Within TM, Ga2S2Te (Immm, no. 71) is found to have an enthalpy of formation of -0.4 eV atom⁻¹.

Sn2ZnTi5 (I4/mmm, no. 139) was studied in LDA (remark: doubtful: it includes the strain energy of another functional's geometry), where its enthalpy of formation equals -0.2 eV atom⁻¹.

InNiCoSb (Pmma, no. 51) was studied in rMS-RPBEl (remark: doubtful: it includes the strain energy of another functional's geometry), where its enthalpy of formation equals -0.1 eV atom⁻¹.

Within PET-MAD-S 1.6 (machine-learned potential), CdZn4Hf6Si (Cmmm, no. 65) is found to have an enthalpy of formation of -0.2 eV atom⁻¹.